Simulation summary

crystal; symmetry; case; functional; result
inverse Heusler Mn2RuSi; F-43m; (110) surface, 4.0 Å film; r2SCAN meta-GGA; calculated band gap 0.00 eV
H8 Li3 N4 Na1; I-4; neutral missing Li atom (VLi) (4-fold site), 32-atom simulation cell; vdW-DF-cx; "net spin magnetic moment per cell 1 μB; maximum spin magnetic moment on a single atom 0.140 μB"
B2NP; P3m1; -; DFT (PBE); "calculated widest band gap in the vicinity of the Fermi level 0.560 eV; calculated highest occupied to lowest unoccupied eigenvalue gap 0.560 eV"
Ge3 N8 Si3; P-6; C substitutional on N (CN) (next to 3 Si), with 12.5% carbon; r2SCAN meta-GGA; calculated highest occupied to lowest unoccupied eigenvalue gap 0.000 eV